We ran Boltzmann equation in r2SCAN on CaAl2O4 (P21/c) and found that its wave-like tunneling fraction of the lattice thermal conductivity at 300 K from the Boltzmann transport equation with r2SCAN is 31.19 % and its r2SCAN Boltzmann-equation mean phonon linewidth relative to frequency at 300 K is 2.11 %.
We ran DFT (r2SCAN) on the (210) facet of ScRuB2 (No. 62) and found that its electron work function is 4.46 eV.
We ran DFT (r2SCAN) on K4CdAs2 (No. 166) and found that its net magnetization is 0.00 μB per atom.
When RbSc3Se4 (No. 194) is calculated with phonons alone in r2SCAN, at 300 K, the electron MFP at 300 K (r²SCAN, incl. SOC correction if any) is 2.1 nm and the ρph(300 K) from r2SCAN with any SOC correction is 140.10 uOhm cm.
We ran AMSET without the carriers' screening of phonons (r2SCAN's bands fitted to HSE06's, with spin-orbit coupling) on CsNaGa2H8 (R-3) and found that its electron mobility at 600 K (AMSET) is 4 cm²/Vs, its n-type PF_max at 600 K calculated with AMSET is 4.0 μW/(cm K²), its n-type Seebeck coefficient S (10¹⁹ cm⁻³, 600 K, AMSET) is -439 μV K⁻¹, its maximum figure of merit zT under electron doping at 600 K using an assumed lattice thermal conductivity is 0.20, its AMSET-calculated n-type mobility at 600 K along the axis with the second-highest mobility is 4 cm²/Vs and its intrinsic electron–polar-phonon scattering rate at 600 K is 735.2 per ps.
We ran DFT (r2SCAN) on CaLaFeVO6 (No. 7) and found that its density is 5.53 g/cm^3, its decomposition energy (negative if stable) is 30 meV/atom, its cohesive energy is 6.13 eV per atom and its electronic DOS g(EF) is 0.20 per eV per atom.
We ran r2SCAN+rVV10 on ZrRhCu2 (Pmmn) and found that its current spin polarization P (majority minus minority) is 0.00 %, its vF (rms) is 4.40 10⁵ m/s, its smallest principal value of the plasma frequency tensor is 3.58 eV, its bulk resistivity times mean free path, ρ0λ is 14.1 10⁻¹⁶ Ω m², its ρλ figure of merit along the optimum axis is 10.1 10⁻¹⁶ Ω m² and its resistivity times electron mean free path along the axis where the product is largest is 19.9 10⁻¹⁶ Ω m².
We ran DFT (r2SCAN) on orthorhombic LuNiO3 and found that its shear modulus of elasticity is 93 GPa and its Young modulus is 243 GPa.